Calculated properties

formula & system & method & remark & result \\
\hline
initially bare monoclinic ZrO2(-111), then modified (O replaced by 2 F: 0.8 per nm²) & recoil ejection of F from the surface, kick along the outward normal to the F atom, which has 2 F-Zr bonds to the surface and lies 0.18 Å below the highest atom, 1.33 nm² cell at 0 K & RPBE on r2SCAN geometries & not checked against measurements & frozen-atom removal energy (to take neutral F far away with every atom frozen) 6.74 eV \\
Ge(100)-(2×1) with one SH and one H on each dimer, all SH on the same side of the dimer row & recoil ejection of GeH from the surface, center-of-mass impulse on GeH along the outward normal, with its Ge atom 2.34 Å below the highest atom and 3 Ge-Ge bonds to the substrate, cell area 1.28 nm², T = 0 K & RPBE on r2SCAN geometries & the same calculation in r2SCAN missed its lab check on differences between elements' cohesive energies & frozen-atom removal energy (to take neutral GeH far away with every atom frozen) 4.61 eV \\
initially bare Si(100), with buckled dimers (p(2×2)), then modified (added HBr: 6.8 per nm²) & recoil ejection of SiBr3(SiH) from the surface, kick along the outward normal to the group SiBr3(SiH) as a whole, which has 2 Si-Si bonds to the surface and whose Si lies 3.10 Å below the highest atom, 1.18 nm² cell at 0 K & RPBE on r2SCAN geometries & the same calculation in r2SCAN missed its lab check on differences between elements' cohesive energies & frozen-atom removal energy (to take neutral SiBr3(SiH) far away with every atom frozen) 3.07 eV \\
F-substituted monolayer MoS2 (1.4 F per nm² on S sites) & recoil ejection of F from the surface, 1.40 nm² slab at 0 K, F launched along the outward normal from 0.27 Å below the top atom, 3 bonds to substrate Mo & RPBE on r2SCAN geometries & not checked against measurements & frozen-atom removal energy (to take neutral F far away with every atom frozen) 4.05 eV \\
GaN(0001) with θ(Cl) = 3/4 ML, 1 ML being one per top Ga & recoil ejection of N from the surface, 1.05 nm² slab at 0 K, N launched along the outward normal from 2.76 Å below the top atom, 4 bonds to substrate Ga & PBEsol on r2SCAN geometries & not checked against measurements & frozen-atom removal energy (to take neutral N far away with every atom frozen) 8.97 eV \\
hydroxylated monoclinic HfO2(-111), with 2.3 terminal OH, 2.3 bridging OH and 2.3 H2O per nm² & recoil ejection of H2O from the surface, T = 0 K, supercell area 1.31 nm², outward normal recoil of the whole H2O species, with its O atom 0.25 Å deeper than the topmost atom and 1 O–Hf bond to the surface & r2SCAN+rVV10 on r2SCAN geometries & not checked against measurements & frozen-atom removal energy (to take neutral H2O far away with every atom frozen) 1.82 eV \\
initially adsorbate-free Mo(100) slab with S added at an areal density of 1.3 nm⁻² & recoil ejection of S from the surface, S knocked outward at 0° to the surface normal, no atom higher, 5 S-Mo bonds to the substrate, 0.79 nm² supercell at 0 K & r2SCAN+rVV10 on r2SCAN geometries & the same calculation in r2SCAN missed its lab check on differences between elements' cohesive energies; r2SCAN probably overstates the slab's magnetism & frozen-atom removal energy (to take neutral S far away with every atom frozen) 7.12 eV \\
bare tetragonal W2N(001), of the β-Mo2N type & recoil ejection of N from the surface, N knocked outward at 0° to the surface normal, no atom higher, 5 N-W bonds to the substrate, 1.46 nm² supercell at 0 K & PBEsol on r2SCAN geometries & not checked against measurements & frozen-atom removal energy (to take neutral N far away with every atom frozen) 9.08 eV \\
α-cristobalite SiO2(101) with 4.9 F per nm², then modified (O replaced by 2 F: 3.7 per nm²) & recoil ejection of SiF3 from the surface, T = 0 K, supercell area 1.63 nm², outward normal recoil of the whole SiF3 species, with its Si atom 1.02 Å deeper than the topmost atom and 1 Si–O bond to the surface & r2SCAN+rVV10 on r2SCAN geometries & not checked against measurements & frozen-atom removal energy (to take neutral SiF3 far away with every atom frozen) 6.62 eV \\
H-terminated Si0.5Ge0.5(100)-(2×1), one H per dimer atom, with F replacing H at 1.6 nm⁻² & recoil ejection of SiF from the surface, SiF kicked as a whole normal to and out of the surface, 1 Si-Si and 2 Si-Ge bonds to the surface, Si lying 1.55 Å below the top atom, 1.22 nm² lateral cell, 0 K & HSE06 on r2SCAN geometries & not checked against measurements & frozen-atom removal energy (to take neutral SiF far away with every atom frozen) 6.10 eV \\
initially bare Cu(110), then modified (added S: 1.4 per nm²) & recoil ejection of S from the surface, kick along the outward normal to the S atom, which has 5 S-Cu bonds to the surface and is outermost, 0.72 nm² cell at 0 K & RPBE on r2SCAN geometries & the same calculation in r2SCAN missed its lab check on differences between elements' cohesive energies & frozen-atom removal energy (to take neutral S far away with every atom frozen) 4.44 eV \\
bare wurtzite ZnO(10-10) & recoil ejection of Zn from the surface, 1.34 nm² slab at 0 K, Zn launched along the outward normal from 0.84 Å below the top atom, 4 bonds to substrate O & HSE06 on r2SCAN geometries & not checked against measurements & frozen-atom removal energy (to take neutral Zn far away with every atom frozen) 7.73 eV \\
clean InP(110) surface & recoil ejection of In from the surface, 1.47 nm² slab at 0 K, In launched along the outward normal from 0.64 Å below the top atom, 3 bonds to substrate P & HSE06 on r2SCAN geometries & not checked against measurements & frozen-atom removal energy (to take neutral In far away with every atom frozen) 5.95 eV \\
rearranged form of amorphous Si3N4 with NH2 and NH, then modified (added HF: 5.2 per nm²) & recoil ejection of NH3 from the surface, kick along the outward normal to the group NH3 as a whole, which has no covalent bonds to the surface and whose N lies 2.21 Å below the highest atom, 1.16 nm² cell at 0 K & r2SCAN meta-GGA & not checked against measurements; a learned potential made the glass & frozen-atom removal energy (to take neutral NH3 far away with every atom frozen) 0.49 eV \\
initially bare amorphous InGaZnO4 surface modified by 1.7 added HBr per nm² & recoil ejection of Br from the surface, Br bonded to 1 surface Ga atom and 0.52 Å lower than the highest atom, initial velocity along the outward normal, 1.16 nm² supercell, T = 0 K & PBEsol on r2SCAN geometries & not checked against measurements; a learned potential made the glass & frozen-atom removal energy (to take neutral Br far away with every atom frozen) 3.97 eV \\
initially bare Al(110), then modified (added Cl: 6.7 per nm²) & recoil ejection of Al from the surface, kick along the outward normal to the Al atom, which has 7 Al-Al and 2 Al-Cl bonds to the surface and lies 2.08 Å below the highest atom, 0.90 nm² cell at 0 K & PBEsol on r2SCAN geometries & the same calculation in r2SCAN missed its lab check on differences between elements' cohesive energies & frozen-atom removal energy (to take neutral Al far away with every atom frozen) 4.56 eV \\